Calculated properties

LaRh4Ga6 (P-6m2) by r2SCAN => formation energy from the elements -0.7 eV/atom
Ga4Sb3As (P-43m) by r²SCAN+rVV10 => formation energy from the elements -0.2 eV/atom
orthorhombic Cu1 Se3 Y4 (Cmmm) by r2SCAN => formation energy from the elements -1.6 eV/atom
orthorhombic C4H6N2OS (P212121) by r²SCAN+rVV10 => formation energy from the elements -0.1 eV/atom
monoclinic Br12 Pb1 Sn5 (C2/m) by r²SCAN+rVV10 => formation energy from the elements -0.8 eV/atom
orthorhombic Ge1 Mg1 Sr1 (Pnma) by r2SCAN => formation energy from the elements -0.6 eV/atom
AgSn2Se3S (R-3m) by r²SCAN+rVV10 => formation energy from the elements -0.4 eV/atom
hexagonal Al7 Au12 Ba2 (P-6) by r2SCAN => formation energy from the elements -0.5 eV/atom
monoclinic Br8 Mn1 Pb2 Sr1 (P2/m) by r²SCAN+U+rVV10 => formation energy from the elements -1.4 eV/atom
Mg3Zn8Ga (R3m) by r2SCAN => formation energy from the elements -0.1 eV/atom
tetragonal Cu5 Sc1 Sn2 (P4/mmm) by r2SCAN => formation energy from the elements -0.1 eV/atom
LuNbOs2 (P4/mmm) by r2SCAN => formation energy from the elements -0.4 eV/atom
Sc5Mg2Pd2Pt (P4/mbm) by r2SCAN => formation energy from the elements -0.7 eV/atom
NaTl2InCl4 (P2/m) by r²SCAN+rVV10 => formation energy from the elements -1.3 eV/atom
orthorhombic Ba3 Np1 O9 Y2 (Immm) by r²SCAN+U => formation energy from the elements -3.4 eV/atom
monoclinic Ir1 Li3 Mg2 O6 (C2/m) by r2SCAN => formation energy from the elements -2.1 eV/atom
orthorhombic In1 Pd1 Pt2 Zn2 Zr3 (Amm2) by r2SCAN => formation energy from the elements -0.8 eV/atom
orthorhombic Ag1 Al1 Zn14 (Amm2) by r2SCAN => formation energy from the elements 0.0 eV/atom
cubic Ir2 O7 Sr2 (Fd-3m) by r2SCAN => formation energy from the elements -1.7 eV/atom
orthorhombic C3HO6Tb (Pnma) by r²SCAN+rVV10 => formation energy from the elements -1.8 eV/atom
tetragonal Ag3 Te1 (I4/mmm) by r2SCAN => formation energy from the elements 0.0 eV/atom
triclinic Ag2 C2 O5 (P1) by r2SCAN => formation energy from the elements -0.9 eV/atom
monoclinic Cs1 F6 Ni1 Pd1 (C2) by r²SCAN+U => formation energy from the elements -2.1 eV/atom
orthorhombic Br6 Cs2 Rb1 Ti1 (Pmmn) by r²SCAN+U+rVV10 => formation energy from the elements -1.8 eV/atom